MACE-MPA-0 (machine-learned potential) gives cubic LiPb2O6I (space group Fm-3m, no. 225) a bulk modulus B0 of 85 GPa.
DFT (PBE) predicts that Na2ZnSiO4 (space group Pc) (-2.4% biaxial strain in the (001) plane) has a me* of 0.42 m₀.
B3PW91 gives rhombohedral PbSnTe2 (lead tin telluride) (space group R-3m, no. 166) a calculated band gap Eg of 0.88 eV.
HSE06@PBE gives rhombohedral AgBiNH (space group R3m, no. 160) a calculated band gap Eg of 1.17 eV.
GFN1-xTB (tight binding) gives orthorhombic ordered Mo0.75W0.25Se2 (space group Pmm2, no. 25) (-1.5% (010) biaxial strain) a calculated band gap Eg of 1.14 eV.
HSE06@PBE predicts that 2H-aluminum monophosphide (at p = 2 GPa) has a calculated band gap Eg of 2.66 eV. Measurements on AlP (zincblende, F-43m) at ambient pressure find a band gap of 2.42 eV (300 K, indirect).
r2SCAN meta-GGA predicts that Li2CdSnS4 (space group Pmn21) (+2.4% biaxial strain in the (001) plane) has a lowest ω_opt(Γ) (< 0 if imaginary) of 44.22 cm^-1, a mean high-frequency relative permittivity of 4.539 and a directionally averaged long-wavelength refractive index of 2.130.
PET-OMat-S (machine-learned potential) gives hexagonal intermetallic BaTiGa4 (space group P6/mmm, no. 191) a lowest ω_opt(Γ) (< 0 if imaginary) of -74.24 cm^-1.
vdW-DF gives tetragonal diplatinum silicide (Pt2Si) (space group I4/mmm, no. 139) (+1.2% (110) biaxial strain) (remark: doubtful: the differences between the cells may be largely numerical noise or rounding; without LO-TO splitting) a maximum zone-center phonon frequency (no LO-TO splitting) of 281 cm^-1.
DFT (PBEsol) gives hexagonal Fe2SbTe (space group P-6m2, no. 187) a formation enthalpy of -0.04 eV per atom.
DFT (PBE) predicts that monoclinic YSc2GaN4 (yttrium scandium gallium nitride) (space group P2/m, no. 10) has a formation enthalpy of -1.35 eV per atom.
DFT-LDA gives Sn3SiC4 (space group P-43m) (-1.6% biaxial strain in the (001) plane) a calculated minimum direct band gap of 1.726 eV.